Simulation summary

- 3R-MoS2 in R3m, +2% uniaxial strain along [1-100]: PBE0 theoretical E_gap 2.09 eV
- chalcopyrite MgSiAs2 in I-42d, -3% biaxial strain in the (001) plane: SevenNet-l3i5+D3(BJ) (machine-learned potential) cell volume per atom 22.9 Å³/atom
- C in R-3m, +2.4% uniaxial strain along [0001]: GFN1-xTB (tight binding) E_strain 0.380 meV/atom, uniaxial stress (+ tensile, − compressive) 0.552 GPa
- NiIr2 in P-3m1: DFT-PBEsol N(E) within ~0.2 eV of EF 1.307 states/eV per atom, ⟨vF⟩ 3.904 10⁵ m/s, isotropic shear modulus μ (Hill approximation) 181.3 GPa, aggregate Young's modulus Y (VRH) 460.5 GPa, C11 629.6 GPa, C12 225.0 GPa